Calculated properties

layered hexagonal AlN doped with 8.33 cat% Sc, held flat, ε_xx = ε_yy = +1% referred to the wurtzite phase's (0001) plane, one SQS realization, Al44Sc4N48 / GGA-PBEsol (remark: not checked against measurements) / energy relative to the wurtzite film 266.1 meV per formula unit